Calculated properties

compound & symmetry & theory & remark & directionally averaged hole effective mass (harmonic mean) [m_e] \\
\hline
Ba2SrSi6N2O12 & P3 & r²SCAN & - & 2.081 \\
YF3 & Pm-3m & DFT-LDA & doubtful & 4.010 \\